NbMo3Al4 (space group Pm, #6) by HSE06 → calculated bandgap 0.00 eV